Simulation summary

| Formula | Space group | Theory | Remark | ΔEf [eV per atom] | measured |
|---|---|---|---|---|---|
| Sr3Ca3SnS8 | R-3m | PBEsol | - | -1.84 | - |
| RbCuO₂ | Cmcm | SevenNet-l3i5 (machine-learned potential) | - | -1.01 | - |
| CuInSiO₄ | Imma | r2SCAN | - | -1.88 | - |
| Ta2Nb2GeSi | P4mm | SCAN | doubtful: it includes the strain energy of another functional's geometry | -0.36 | - |
| PtTiGa | P63/mmc | r2SCAN | - | -0.52 | - |
| BePbSn₂Te₄ | P2/m | mBEEF | doubtful: it includes the strain energy of another functional's geometry | -0.09 | - |
| KRhTe₂ | R-3m | PBEsol | - | -0.61 | - |
| BaPtH2 | R-3m | PBEsol | doubtful: it relaxed to a cell whose proportions differ from the given one's by over 8% | -0.57 | - |
| K₂TeCl₄ | I4/mmm | SevenNet-l3i5 (machine-learned potential) | - | -1.36 | - |
| LiAgAl2TeSe3 | Cm | r2SCAN | - | -0.88 | - |
| YSc₂GaN₄ | Pm | HSE06 | - | -1.42 | - |
| SrTiPt | P4/nmm | MS0 | - | -0.68 | - |
| Sb₂Ga₂S₅Se | C2 | r2SCAN | - | -0.46 | - |
| MoB₂ | P6₃/mmc | r2SCAN-L | - | -0.41 | MoB2 (hexagonal, P6/mmm): formation enthalpy = -96.3 kJ/mol (298 K) |
| CuIn₂AsTe₂ | I-4m2 | PBEsol | - | -0.22 | - |
| LaYPtPd | Amm2 | optPBE-vdW | - | -1.09 | - |
| Mg₂SbAsO₆ | Cmcm | r2SCAN | - | -2.09 | - |
| Er₃InO | Pm-3m | r2SCAN | - | -1.84 | - |
| HfZrTiS₆ | Cm | LDA | doubtful: it includes the strain energy of another functional's geometry | -1.60 | - |
| Ge₂STe₂Se | Cm | r2SCAN+D3(BJ) | - | -0.15 | - |
| B₆As₃PSb₂ | P1 | r2SCAN | - | 0.02 | - |
| Sc₂VPO₈ | I-4m2 | SCAN+rVV10 | - | -3.26 | - |
| Mg₄Bi₂AsPO₁₂ | Amm2 | r2SCAN+D3(BJ) | doubtful: it includes the strain energy of another functional's geometry | -2.32 | - |
| In₂Al₄P₅As | P3m1 | r2SCAN+D3(BJ) | - | -0.57 | - |
| Zr2S2SeTe | P3m1 | HSE06+D3(BJ) | - | -1.56 | - |
| CaCuAl₄Ge₂ | R-3m | PET-OMat-S (machine-learned potential) | - | -0.31 | - |
| Ba₃HfZrSnO₉ | P3m1 | r2SCAN | - | -3.26 | - |
| Cd₄MgBeS₂Se₄ | Cm | optB86b-vdW | doubtful: it includes the strain energy of another functional's geometry | -0.75 | - |
| Sr₂Ag₂NiO₂Se₂ | I4/mmm | MS-PBEl | doubtful | -1.28 | - |
| Mg₂YAs₂ | P-3m1 | HSE06 | doubtful: it includes the strain energy of another functional's geometry | -1.01 | - |
| Mn₂CoRu₃Sn₂ | Fmmm | r2SCAN | - | -0.12 | - |
| HgCd₂STe₂ | Cm | LDA | - | -0.37 | - |